Within r²SCAN+rVV10, a WOSe₂(210) slab (P4/mbm, no. 127) is found to have an E_surf of 0.82 J m⁻².

a TcWZr₂(311) slab (Fm-3m, no. 225) was studied in r²SCAN+rVV10, where its E_surf equals 2.22 J m⁻².

Within r2SCAN, an ordered W₀.₂₅Mo₁.₇₅N₃(11-3) slab (C2, no. 5) is found to have an E_surf of 2.40 J m⁻².

Within r2SCAN, a tetragonal magnesium fluoride(210) slab is found to have an E_surf of 0.93 J m⁻².